First-principles data

Calculations on RbPHS3 (space group C2/m) with r2SCAN yield an electron m* (∥ b) of 0.36 mₑ, an effective electron mass at 11° to the a direction of 0.47 mₑ and an electron effective mass at 11° from c* of 1.5 mₑ.